{"formula": "triclinic Zn2Cd2MgO5", "sg": "P1, No. 1", "case": "biaxially strained by -3% in the (001) plane, cell otherwise fixed", "xc": "vdW-DF", "calculated electronic band gap [eV]": 0.82}
{"formula": "tetragonal Ca2SrBaSe8", "sg": "P422, No. 89", "xc": "HLE17", "calculated electronic band gap [eV]": 1.21}
{"formula": "orthorhombic Pt4Pd2Ge3", "sg": "Amm2, No. 38", "case": "+1% uniaxial strain parallel to [010]", "xc": "DFT-PBEsol", "calculated electronic band gap [eV]": 0.00}
{"formula": "rhombohedral TlLaS2", "sg": "R-3m, No. 166", "xc": "PBEsol+SOC", "calculated electronic band gap [eV]": 1.81}
{"formula": "Sr4P2ClI", "sg": "R-3m", "xc": "DFT-PBEsol", "calculated electronic band gap [eV]": 1.39}
{"formula": "TiMoHfO9", "sg": "P4mm", "case": "on the lattice of TiMoIrO9", "xc": "DFT-PBEsol", "calculated electronic band gap [eV]": 0.00}
{"formula": "monoclinic CdMg2GeS4", "sg": "Cm, No. 8", "case": "+1% biaxial strain parallel to (001)", "xc": "DFT (LDA)", "calculated electronic band gap [eV]": 0.00}
{"formula": "triclinic In4Na4As3P", "sg": "P1, No. 1", "xc": "hybrid DFT (HSE06)", "calculated electronic band gap [eV]": 0.79}
{"formula": "cubic SnPtCd", "sg": "F-43m, No. 216", "xc": "hybrid DFT (HSE06)", "calculated electronic band gap [eV]": 0.00}
{"formula": "orthorhombic Ti2CaBaO6", "sg": "Pmm2, No. 25", "case": "biaxially strained by +2.4% in the (100) plane, cell otherwise fixed", "xc": "evGW@r2SCAN", "calculated electronic band gap [eV]": 5.47}
{"formula": "tetragonal Cd4NiLa2Ge2", "sg": "I4/mmm, No. 139", "case": "with the lattice vectors of La2NiAl4Ge2", "xc": "DFT (r2SCAN)", "calculated electronic band gap [eV]": 0.00}
{"formula": "tetragonal ordered In0.6Ga0.4N", "sg": "I-4m2, No. 119", "xc": "DFT (r2SCAN)", "calculated electronic band gap [eV]": 0.43}
{"formula": "orthorhombic RhV", "sg": "Cmmm, No. 65", "case": "-1% biaxial strain parallel to (001)", "xc": "DFT-PBEsol", "calculated electronic band gap [eV]": 0.00}
{"formula": "orthorhombic U4B3C5", "sg": "Pmm2, No. 25", "case": "+1.2% uniaxial strain parallel to [100]", "xc": "hybrid DFT (HSE06)", "calculated electronic band gap [eV]": 0.00}
{"formula": "cubic disodium oxide", "sg": "Fd-3m, No. 227", "case": "+2% biaxial strain parallel to (111)", "xc": "r2SCAN0", "calculated electronic band gap [eV]": 3.12}
{"formula": "HfCl4", "sg": "P2/c", "case": "+2% biaxial strain in the (001) plane, other dimensions held", "xc": "HSE06@PBE", "calculated electronic band gap [eV]": 5.48}